Computed values

Formula, Space group, Functional, Result, experiment
Mn3B4, Immm, rVV10, ΔEf -0.36 eV/atom, "formation enthalpy = -236.4 kJ/mol (orthorhombic, 298 K)"
Mo5Ge3, P6_3/mcm, LAK, cell volume per atom 15.8 Å^3/atom, -
Mo2C, Pbcn, PBE+D3, ΔEf -0.15 eV/atom, "formation enthalpy = -52.3 kJ/mol (orthorhombic, 298 K)"
type-II clathrate Na3Si17, -, OFR2, ΔEf 0.00 eV/atom, -